First-principles data

[r²SCAN] Sn3SeS2 (space group P2_13): calculated minimum vertical gap between the valence and conduction bands = 1.81 eV
[r²SCAN+D4] Si2Se3Cl2 (space group Imm2): calculated minimum vertical gap between the valence and conduction bands = 2.02 eV
[HSE] BiLi5O5 (space group C2/m): calculated minimum vertical gap between the valence and conduction bands = 3.56 eV
[HSE] CdAgI3 (space group Cc): calculated minimum vertical gap between the valence and conduction bands = 2.92 eV, crystal density = 4.83 g/cc
[HSE06+D3] ThP2S6 (space group P4_2/m): calculated minimum vertical gap between the valence and conduction bands = 3.73 eV, crystal density = 3.62 g/cc, E_compound − E_competing phases = -20 meV/atom
[HSE] TiBeSr2O5 (space group Imma): calculated minimum vertical gap between the valence and conduction bands = 3.25 eV
[r²SCAN+rVV10] MgPbSi2Se6 (space group Fdd2): calculated minimum vertical gap between the valence and conduction bands = 1.77 eV
[HSE] LiAlH4 (space group Cmmm): calculated minimum vertical gap between the valence and conduction bands = 4.97 eV
[HSE] CdCaGe2O6 (space group R3): calculated minimum vertical gap between the valence and conduction bands = 4.33 eV, crystal density = 5.72 g/cc, E_compound − E_competing phases = 56 meV/atom
[HSE] In2KF7 (space group Cmmm): calculated minimum vertical gap between the valence and conduction bands = 6.20 eV
[HSE] BiCa3Cl3 (space group Pm-3m): calculated minimum vertical gap between the valence and conduction bands = 2.64 eV
[HSE] monoclinic YLiO2: calculated minimum vertical gap between the valence and conduction bands = 5.86 eV